DFT results

With r²SCAN on r²SCAN+rVV10 geometries, we obtain for a Zr atom (in Cl3Zr; bonded to 3 Cl, and to 2 O of the surface) of the adsorbed product of the step O-H* + ZrCl4 → O-ZrCl3* + HCl on hydroxylated anatase TiO2(001), with 4.7 terminal OH per nm² (coverage 0.78 per nm²) (remark: the real surface's full reconstruction is left out; the product may have lower forms) an initial-state Bader charge of Zr (no core hole) of 2.48 e, a QTAIM charge of Zr in the presence of the core hole, including the hole's charge of 2.45 e and a ΔN_Bader of the adsorbate (core-hole state minus ground state, overestimates charge transfer) of 0.38. With r2SCAN, we obtain for zirconium diffusing by the vacancy mechanism in B2 Nb1 (space group P6/mmm) (Nb-site substitutional–vacancy pair, vacancy also on the Nb site) a QTAIM charge of Zr in the ground-state configuration of 1.67 e, a magnetic moment of Zr in the lowest-energy state of 0 Bohr magnetons, a relaxation volume Ω_rel of the lowest-energy state of -1.8 Å³, a shortest Zr-B distance in the lowest-energy state of 2.46 Å and a shortest Zr-Nb distance in the lowest-energy state of 3.11 Å. With r²SCAN on r²SCAN+rVV10 geometries, we obtain for a surface Zr atom (bonded to 6 O and H; 1.4 Å below the adsorbate-free surface's top heavy atom; one of 3 alike) beside intact adsorbed Si2H6 on pristine (-111) facet of m-ZrO2 (adsorbed at a surface density of 0.75 × 10¹⁴ per cm²) (remark: at best metastable, as a reacted form is lower; less sure, as electrons probably drifted into a level that the hole pulls down) a QTAIM charge of Zr in the presence of the core hole, including the hole's charge of 2.61 e.